- shorted metal-ferroelectric-metal structure of Pca2_1 Hf<sub>0.5</sub>Zr<sub>0.5</sub>O<sub>2</sub>(001) with O-terminated IrO<sub>2</sub>(100) as top and bottom electrodes, 8 cation planes thick, ordered alloy, rutile IrO2 strained to fit the film, abrupt single-domain model, polarization counted from cubic fluorite, with 1/2 N added for each outermost cation at its top interface, polarized toward the top interface, at the interface that the polarization points toward: r2SCAN+rVV10 (remark: not checked against measurements; the film reconstructed here) areal density of contacts between oxygen in the film and iridium in the electrode 6.3 per nm², d<sub>min</sub>(O_film–Ir_electrode) 1.98 Å, average length of interfacial contacts between O atoms of the film and Ir atoms of the electrode 2.01 Å, areal density of contacts between zirconium in the film and oxygen in the electrode 5.0 per nm², d<sub>min</sub>(Zr_film–O_electrode) 2.14 Å, average length of interfacial contacts between Zr atoms of the film and O atoms of the electrode 2.45 Å